Simulation summary

Compound, Case, Method, Remark, Thermodynamic charge-state transition energy (+2/+1) measured from the valence band top of 4H-SiC [eV], Thermodynamic charge-state transition energy (+1/0) measured from the valence band top of 4H-SiC [eV], Thermodynamic charge-state transition energy (0/-2) measured from the valence band top of 4H-SiC [eV]
C vacancy near the interface of SiO2 on 4H-SiC(11-20), "in 4H-SiC, 3.8 Å from interface 1, site coordinated by 4 Si", TASK, one site in one model; the same calculation in HSE06 missed its lab check, 1.30, 1.46, 2.51